Simulation summary

low-density amorphous InGaZnO4 (4.75 g/cm³), O atom (bonded to 1 In, 1 Ga and 1 Zn at 1.91 to 2.05 Å), quenched structure 7, no defects | r²SCAN (remark: such values missed their lab check; a learned potential made the glass) | C_Q (e²qQ/h) of ¹⁷O: 5.14 MHz | EFG asymmetry parameter η: 0.22